First-principles data

formula & method & remark & 300 K thermopower [μV/K] \\
\hline
amorphous Zr56B25Ir14Si5 & r²SCAN & a learned potential made the glass; not converged & -1.7 \\
amorphous W57Cu43 & r²SCAN & a learned potential made the glass; the alloy has partly unmixed; some cells are partly ordered; not converged & 2.5 \\